Simulation summary

We ran r2SCAN on wulfenite (MoPbO4) (space group #88) and found that its mass density is 6.78 g/cm^3, its E_hull (compound itself excluded from the hull) is -88 meV/atom and its cohesive energy (E_coh) is 5.26 eV atom⁻¹. Experiment gives MoPbO4 (I41/a) a density of 6.95 g/cm³ (tetragonal 4/m, single crystal). We ran r2SCAN on RuLa2CsTe2 (space group #164) and found that its heat of formation is -0.93 eV atom⁻¹. We ran r2SCAN on BaSi3O7 (space group Ama2) and found that its modulus of rigidity is 35 GPa and its Young's modulus (Y) is 86 GPa. We ran r2SCAN on Si9O4N6 (space group P21) and found that its V/N is 13.2 Å³/atom. When RuNdGe (space group #129) is calculated with r2SCAN, the mass density is 8.30 g/cm^3, the E_hull (compound itself excluded from the hull) is -32 meV/atom and the DOS at the Fermi level is 0.79 per eV per atom. When CdAl2SiP4 (space group Pc) is calculated with r2SCAN+rVV10, the calculated E_gap is 1.73 eV. When a (111)-oriented Cu3Au-type Pt3Mn surface is calculated with RPA, on RPBE's structures, the ΔE_H* (RPA) is -0.54 eV. We ran r2SCAN+rVV10 on GaB4As5 (space group #119) and found that its incompressibility is 124 GPa.